{"compound": "gas-phase dissociative electron attachment e⁻ + RhCp(N2) → Rh(N2) + Cp⁻", "method": "CCSD(T)//ωB97X-D3(BJ)", "remark": "not checked against measurements; some of this molecule's thresholds have a large triples correction; a ground state's spin is unsure", "0 K thermochemical threshold energy [eV]": 1.53}
{"compound": "sp²-bonded a-BN", "system": "reaction B-N + HBr → B-Br + H-N of one molecule with one B-N bond, one bond chosen for a low-lying TS, d(B–N) = 1.45 Å, ∠B–N–B = 112° and 115° from this bond, 3 N on the attacked B, 3 B on the leaving N", "method": "PBE0-D3(BJ) on r²SCAN+rVV10 geometries", "remark": "the glass is a bond-switching model", "calculated Eg(Γ) before the molecule arrives [eV]": 4.03}
{"compound": "CH₂CH(CH₂)NC(CH₂)NC(CH₂)CH₂* on NiSi(010) (Ni/Si termination, cell with b < a < c)", "method": "rev-vdW-DF2", "Bader charge on the adsorbate (net) [e]": -2.79, "adsorption-induced work function change at a coverage of one adsorbate per 1.73 nm² [eV]": -0.61, "ω_max of the adsorbate (harmonic) [1/cm]": 3158}
{"compound": "second intermediate in the aqueous cleavage of the Si-O bond of SiF3-OAl(OH)3⁻ (a cluster model of a silicate of Al) by HF2⁻", "system": "3 further explicit waters, etchant at 1 mol/L, associative path; at this point: adduct", "method": "B3LYP-D4/C-PCM", "remark": "continuum solvation is poor at so high a charge", "Si–O(leaving group) distance [angstrom]": 1.826}
{"compound": "model 2 of an O vacancy with added 2 H near the a-HfO₂/a-SiO₂ interface", "system": "at a depth of 0.3 Å in amorphous HfO₂ from interface 1", "method": "DFT-HSE06", "remark": "one site in one model; its depth differs with its charge", "net magnetic moment (spin only) in charge state +2 [μB]": 0.00}
{"compound": "reaction N2H4* → 2 NH2* on Ru(10-15) precovered with 2.4 Me-amd per nm²", "system": "1.69 nm² cell, Me-amd: N,N'-dimethylacetamidinate", "method": "optB88-vdW//rev-vdW-DF2", "remark": "the same calculation in rev-vdW-DF2 missed its lab check on clean surfaces' barriers; the clean surface's cell may differ in width", "change in transition-state energy from the clean surface, with both energies relative to the gas [eV]": 0.59}
{"compound": "gaseous SiPhF3", "system": "name: trifluoro(phenyl)silane", "method": "binary-encounter-Bethe (BEB) theory on G0W0 levels//ωB97X-D3(BJ)", "remark": "this method missed its lab check", "peak electron-impact TICS [Å²]": 18.5}
{"compound": "initially bare Ge(100), with buckled dimers (p(2×2)), then modified (added O: 6.3 per nm²)", "system": "recoil ejection of GeO from the surface, kick along the outward normal to the group GeO as a whole with ligands that it shared with its neighbours, which has 1 Ge-O and 1 O-Ge bonds to the surface and whose Ge is outermost, 1.28 nm² cell at 0 K, one trajectory after a recoil of 7.037 eV", "method": "r²SCAN molecular dynamics", "magnetisation integrated within the GeO group's atomic spheres at t = 14.9 fs [μB]": 0.00, "magnetisation integrated within the GeO group's atomic spheres at t = 32.14 fs [μB]": 0.00, "magnetisation integrated within the GeO group's atomic spheres at t = 56.14 fs [μB]": 0.00, "magnetisation integrated within the GeO group's atomic spheres at t = 86.14 fs [μB]": 0.00, "magnetisation integrated within the GeO group's atomic spheres at t = 125.14 fs [μB]": 0.00, "magnetisation integrated within the GeO group's atomic spheres at t = 170.14 fs [μB]": 0.00}
{"compound": "the reaction NiCp(NO)* → Ni(Cp)* + NO* on Al/Ni-terminated NiAl(110) precovered with 22.4 Ni per nm²", "system": "0.94 nm² cell", "method": "rev-vdW-DF2", "remark": "the surface itself rearranges; the layer rearranges into a higher form than its reference, and a lower one may exist", "Ni-N bond length in the transition state (breaking bond) [angstrom]": 2.23, "magnitude of the TS imaginary frequency with the slab atoms held fixed [1/cm]": 215, "q_Bader(ads) at the TS [e]": -0.93, "ZPE(TS) − ZPE(reactant state) [eV]": -0.01}
{"compound": "SiH3N(CH3)2 adsorbed on Co/Si-terminated CoSi(100) precovered with 0.6 iPr-dad per nm²", "system": "1.56 nm² cell, iPr-dad: 1,4-diisopropyl-1,4-diazabutadiene", "method": "rev-vdW-DF2", "remark": "it may split as it lands", "shortest N–Si bond length between adsorbate and surface [angstrom]": 1.99, "shortest Si–Co bond length between adsorbate and surface [angstrom]": 2.21, "d_min(Si_ads-Si_surf) [angstrom]": 2.74, "shortest H–Co bond length between adsorbate and surface [angstrom]": 1.52, "intra-adsorbate C–N bond length [angstrom]": 1.48, "intra-adsorbate N–Si bond length [angstrom]": 1.89}
{"compound": "beta-Si3N4", "space_group": "P63/m", "system": "Se on N's site, charge +2, spin 1/2, on the N site with 3 Si at a mean 1.73 Å, about C3h symmetry", "method": "r²SCAN on HSE06 geometries", "total spin population on the N atoms [electrons]": 0.51, "total spin population on the Se atoms [electrons]": 0.49, "total spin population on the Si atoms [electrons]": 0.00}
{"compound": "amorphous gallium zinc oxide with an atomic Ga:Zn ratio of 5:1", "system": "nearest metal to an H on metal at an O vacancy holding one H (charge -1; with two electrons trapped on metals)", "method": "LAK ΔSCF on r²SCAN geometries", "remark": "not checked against measurements; a learned potential made the glass; some sites include a lasting rearrangement of the glass", "site-to-site variation (1σ) in the Ga 2p core-level shift across the 21 sites where the atom in question is Ga [eV]": 0.27}
{"compound": "HfN", "space_group": "Fm-3m", "system": "Sb migration by the vacancy mechanism, on Hf's site, paired with a vacancy of Hf", "method": "PBEsol on r²SCAN geometries", "remark": "not checked against measurements; activation energies built on it missed their lab check", "3D migration barrier [eV]": 4.64, "energy of the highest solute–vacancy exchange transition state above the lowest-energy solute–vacancy pair [eV]": 4.99}
{"compound": "monoclinic zirconia", "space_group": "P2₁/c, no. 14", "system": "pair made of Ga on the Zr site and Nb on the Zr site, charge -1, spin 1/2, about C1 symmetry, nucleus: Zr with 7 O at 2.06 to 2.27 Å, 3.43 Å from the atom with the most spin", "method": "r²SCAN on HSE06 geometries", "remark": "hardly checked against measurements for such a metal; the isotropic part is numerically unsure by about 3 MHz; the isotropic part lacks core polarization; in a test radical the isotropic part was over 25% off the all-electron value", "a_iso(⁹¹Zr) [MHz]": -10.0}
{"compound": "α-cristobalite SiO₂(101) with a single-silanol density of 4.9 nm⁻²", "system": "band of the Hf-O stretch of O bonded to Hf and Si (mixed with the symmetric Si-Cl stretch of Cl bonded to Si; skeletal bend at Si bonded to three Cl and O; one mode per cell) at the reacting site after the step Hf-O-H* + SiCl4 → Hf-O-SiCl3* + HCl (earlier: HfCl4 binds at O-H and loses Cl as HCl, then H2O replaces the grafted group's Cl with OH, releasing HCl (three times)), supercell cross-section 1.6 nm²", "method": "rev-vdW-DF2", "remark": "such values missed their lab check in r2SCAN+rVV10; the product may have lower forms", "harmonic vibrational frequency [1/cm]": 552}
{"compound": "ferroelectric Pca2_1 Hf₀.₅Zr₀.₅O₂(001) film sandwiched between Hf(0001) electrodes under short-circuit conditions", "system": "8 cation planes thick, ordered alloy, hcp Hf strained to fit the film, abrupt single-domain model, polarization counted from cubic fluorite, polarized from bottom to top, with one O moved from the film's outermost layer into the electrode at the bottom interface, one per 79 Å², neutral cell, planes counted from the interface that the polarization points away from", "method": "r²SCAN+rVV10", "remark": "not checked against measurements; the electrode is strained by up to 5.1%", "defect-induced band-edge shift in cation plane 7 (referenced to EF) [eV]": 0.00, "defect-induced band-edge shift in cation plane 8 (referenced to EF) [eV]": 0.00}
{"compound": "Si dangling bond (backed by two Si and one Ge) with added H near the interface of SiO2 on Si0.5Ge0.5(001) strained to Si", "system": "depth in Si₀.₅Ge₀.₅ = 0.8 Å, relative to interface 2", "method": "HISS", "remark": "one site in one model; shallow levels aren't counted; a lower structure may be missing", "stable charge state q for EF anywhere in the Si₀.₅Ge₀.₅ band gap [e]": 0.00}
{"compound": "polar orthorhombic (Pca21) ZrO2 with Nd on 6.25% of the cation sites and compensating vacancies on 1.56% of the O sites", "system": "(001) film at -2% biaxial strain, one quasi-random Zr30Nd2O63 cell, single domain, axis 1 the long one and 3 along the polarization as counted from fluorite", "method": "r²SCAN+rVV10", "remark": "not checked against measurements", "piezoelectric tensor element e33 [C/m²]": -1.26, "piezoelectric tensor element e31 [C/m²]": -0.89, "piezoelectric tensor element e32 [C/m²]": -2.30, "piezoelectric tensor element e15 [C/m²]": -0.03, "piezoelectric tensor element e24 [C/m²]": 0.84}
{"compound": "amorphous indium zinc oxide with an atomic In:Zn ratio of 1:5", "system": "O atom (bonded to 1 In and 3 Zn; to 1 In and 4 Zn without the defect; 3.05 Å from the defect) at interstitial H (charge -1; as H on metal; nearest metals Zn at 1.6 Å, Zn at 1.8 Å, Zn at 2.2 Å, Zn at 3.3 Å and Zn at 3.3 Å)", "method": "HSE06 on r²SCAN geometries", "remark": "such values missed their lab check; a learned potential made the glass; usually not the lowest form at this charge; includes a lasting rearrangement of the glass; the sign means little, as η is near 1", "¹⁷O quadrupole coupling constant (C_Q) [MHz]": -1.62}
{"compound": "the aqueous cleavage of the Ge-Si bond of GeH(SiH3)(OH)-SiH3 (a cluster model of SiGe) by NH2O⁻", "system": "3 further explicit waters, etchant at 1 mol/L, direct path with no adduct", "method": "ωB97M-V/C-PCM//B3LYP-D4", "remark": "this method missed its lab check", "ΔGRC relative to isolated reactants (T = 25 °C) [kJ mol⁻¹]": -4.8, "relative Gibbs energy ΔG of the intermediate (bond cleaved, incoming group bound to the central atom, 25 °C, separated reactants as zero) [kJ mol⁻¹]": 60.9, "Gibbs free energy of the second transition state (H transfer) relative to the separated reactants at 25 °C [kJ mol⁻¹]": 73.2, "Gibbs free energy of the product complex relative to the separated reactants at 25 °C [kJ mol⁻¹]": -8.7}
{"compound": "hydroxylated bixbyite Y₂O₃(111) [3.1 bridging OH nm⁻², 3.1 OH nm⁻² → Br]", "system": "reaction OH(surface) + 1/2 Br2(g) → Br(surface) + 1/2 O2(g) + 1/2 H2(g), 1.94 nm^2 surface supercell", "method": "HSE06//r²SCAN+rVV10", "remark": "not checked against measurements", "mean reaction energy between zero coverage and this coverage [eV]": 1.33}
{"compound": "InAlP2 (P-4m2) with Si on 12.5% of the Al sites (1.4×10²¹ cm⁻³)", "system": "ordered alloy, periodic array of neutral dopants, at the undoped r2SCAN lattice, no spin-orbit coupling", "method": "DFT-r2SCAN", "remark": "not checked against measurements", "energy of the conduction valley at 0.21 of the way from Γ to Z relative to the band edge in the undoped host [eV]": 0.133, "change in the conduction valley energy at 0.21 of the Γ→Z path relative to the band edge due to doping [eV]": -0.051, "energy of the conduction valley at R relative to the band edge in the undoped host [eV]": 0.264, "change on doping of the conduction-band valley energy at R relative to EC [eV]": -0.015}
{"compound": "amorphous gallium zinc oxide with an atomic Ga:Zn ratio of 1:2", "system": "O atom (bonded to 1 Ga and 3 Zn; 3.72 Å from the defect) at an O vacancy (charge +2; the missing O was bonded to 1 Ga and 2 Zn; nearest metals Zn at 1.8 Å, Ga at 1.9 Å, Zn at 2.2 Å, Ga at 3.1 Å and Zn at 3.4 Å)", "method": "DFT-r2SCAN", "remark": "such values missed their lab check; a learned potential made the glass; includes a lasting rearrangement of the glass", "¹⁷O quadrupole coupling constant (C_Q) [MHz]": 2.64, "asymmetry parameter of the nuclear quadrupole interaction": 0.89}
{"compound": "ditungsten nitride (W₂N)", "space_group": "I4₁/amd, no. 141", "method": "PBEsol + non-self-consistent spin-orbit coupling on rescaled r²SCAN geometries", "bulk electronic density of states at EF [states/(eV atom)]": 0.569}